DFT results

YNi3Zn9 [#12] by r2SCAN => CIELAB lightness L* 81, color coordinate a* 0.00, CIELAB b* 2, CIELAB chroma C* 2
Hf4RhIn [#123] by r2SCAN => CIELAB lightness L* 79, color coordinate a* 1, CIELAB b* 1, CIELAB chroma C* 2
LaYRh2In4 [#38] by r2SCAN => CIELAB lightness L* 75, color coordinate a* 3, CIELAB b* -3, CIELAB chroma C* 4
Sc2Ir5B4 [#69] by r2SCAN => CIELAB lightness L* 77, color coordinate a* 1, CIELAB b* 3, CIELAB chroma C* 3
Hf4NiP [#124] by r2SCAN => CIELAB lightness L* 77, color coordinate a* 2, CIELAB b* 1, CIELAB chroma C* 2
Ba4IrBr4 [C2/m] by r2SCAN+rVV10 => CIELAB lightness L* 52, color coordinate a* 2, CIELAB b* -7, CIELAB chroma C* 8
Ca3Ir4In7 [#12] by r2SCAN => CIELAB lightness L* 81, color coordinate a* 0.00, CIELAB b* 1, CIELAB chroma C* 1
hexagonal yttrium disilicide by r2SCAN => CIELAB lightness L* 87, color coordinate a* 0.00, CIELAB b* 4, CIELAB chroma C* 4
CaScAg4 [#65] by r2SCAN => CIELAB lightness L* 77, color coordinate a* 0.00, CIELAB b* 9, CIELAB chroma C* 9
YScNiPt [#216] by r2SCAN => CIELAB lightness L* 73, color coordinate a* 2, CIELAB b* 15, CIELAB chroma C* 15
Co2NiGe [#139] by r2SCAN => CIELAB lightness L* 81, color coordinate a* 1, CIELAB b* 1, CIELAB chroma C* 2
PtAl3 [#11] by r2SCAN => CIELAB lightness L* 81, color coordinate a* 2, CIELAB b* -1, CIELAB chroma C* 2
Mg7Sb [#225] by r2SCAN => CIELAB lightness L* 91, color coordinate a* -3, CIELAB b* -2, CIELAB chroma C* 3
Y6P5S [#12] by r2SCAN => CIELAB lightness L* 64, color coordinate a* 0.00, CIELAB b* 0.00, CIELAB chroma C* 0.00
V12Rh3Ir [#47] by r2SCAN => CIELAB lightness L* 85, color coordinate a* 1, CIELAB b* 3, CIELAB chroma C* 4
Y5Bi4Te [#87] by r2SCAN+rVV10 => CIELAB lightness L* 70, color coordinate a* -1, CIELAB b* 1, CIELAB chroma C* 1